optB86b-vdW predicts that In2S3 bilayer of the α-In2Se3 type, fourfold side down over fourfold side up, going from AcBbA BcCaB to AcBbA CaAbC stacking by sliding (under +2% biaxial strain, stacking listed bottom to top, anions in uppercase) (remark: the same calculation in r2SCAN+rVV10 missed its lab check; a layer's own planes slip at some shifts, so it may keep its form only by symmetry) has a Frenkel–Kontorova soliton width for a shear wall of 3.10 nm.